Simulation summary

Calculations on the reaction MoO2Cl2 → MoO2Cl* + Cl* at a full inhibitor layer of (dimethylamino)trimethylsilane (bound by SiMe3(NMe2) + H* → SiC3H9* + C2H7N; 3.1 per nm²) on hydroxylated monoclinic HfO2(-111), with 2.3 terminal OH and 2.3 bridging OH per nm² (1.31 nm² cell) with rev-vdW-DF2//r2SCAN+rVV10 (remark: not checked against measurements; in the adsorbed product the ligand only bridges to the surface) yield a ΔE$_{rxn}$ (separated reactants → adsorbed products) of -0.20 eV. With optB88-vdW//r2SCAN+rVV10, we obtain for the reaction Ru(tmm)(CO)3 → Ru(tmm)(CO)2* + CO* (Ru(tmm)(CO)3 = tricarbonyl(trimethylenemethane)ruthenium) at a full inhibitor layer of 1,3-diisopropylimidazol-2-ylidene (bound by IiPr → IiPr*; 1.3 per nm²) on clean Cu(111) surface (1.48 nm² cell) (remark: not checked against measurements; the inhibitors move aside, over an unknown barrier) a ΔE$_{rxn}$ (separated reactants → adsorbed products) of -0.26 eV. With optB88-vdW//r2SCAN+rVV10, we obtain for the reaction TiBr4 → TiBr3* + Br* at a full inhibitor layer of aniline (bound by aniline → C6H6N* + ½ H2; 4.5 per nm²), less one molecule per cell, on bare TiN(100) (1.78 nm² cell) (remark: not checked against measurements) a ΔE$_{rxn}$ (separated reactants → adsorbed products) of -0.79 eV. Calculations on the reaction O-H* + AlHMe2 → O-AlHMe* + CH4 (AlHMe2 = hydridodimethylaluminium) on amorphous SiO$_{2}$ film surface with an areal OH density of 4.1/nm² (1.45 nm² cell) with HSE06-D3(BJ)//r2SCAN+rVV10 (remark: not checked against measurements; one patch of a glass that a learned potential made; the slab has a lower form) yield a reaction energy from the separated reactants to the separated products of -2.78 eV.